Simulation summary

Si(100)(2×1)-F, one F atop each dimer atom, etch step (*Si)2(*SiF)Si• + ClF3(g) → (*Si)2(*SiF)SiF + ClF2(g) (the dangling bond taking F from ClF3), 1.18 nm² cell; rev-vdW-DF2//r2SCAN+rVV10 (remark: not checked against measurements); adsorption energy of the unreacted molecule (negative = exothermic) -0.42 eV
dimerized Ge(100)-(2×1) with one terminal Ge-F bond per dimer atom, etch step (*Ge)2GeF2 + HF(g) → (*Ge)GeF3 + *GeH (HF breaking the Ge-Ge back bond; once the site has reacted with 1 F2), 1.28 nm² cell; RPBE//r2SCAN+rVV10 (remark: not checked against measurements); adsorption energy of the pre-reaction complex (negative if exothermic) -0.07 eV; relative energy of the product (separated reactants = 0) 0.42 eV
α-cristobalite SiO2(101) with a single-silanol density of 4.9 nm⁻², reaction O-AlMe(OiPr)* + NH2 → O-Al(OiPr)(CH2)* + NH3 (hydrogen abstraction by a radical; following O-H* + AlMe2(OiPr) → O-AlMe(OiPr)* + CH4; the grafted Al is bonded to one O and one OH of the surface), 1.63 nm² cell; RPBE//r2SCAN+rVV10 (remark: not checked against measurements; no other adsorption site was searched); energy of adsorption of the unreacted species (exothermic taken as negative) 0.00 eV
Si0.5Ge0.5(100)-(2×1), with one H on each dimer atom, etch step (*Ge)2(*GeH)Si(OH) + H2O(g) → (*Ge)(*GeH)Si(OH)2 + *GeH (H2O breaking the Si-Ge back bond), at the Si that starts bonded to O at 1.66, Ge at 2.39, Ge at 2.39 and Ge at 2.46 Å, whose 2.39 Å bond breaks, 1.22 nm² cell; rev-vdW-DF2//r2SCAN+rVV10 (remark: not checked against measurements; one random arrangement of the alloy); adsorption energy of the pre-reaction complex (negative if exothermic) -0.49 eV; relative energy of the product (separated reactants = 0) -0.29 eV; E(product) − E(separated reactants) at the best site found -0.34 eV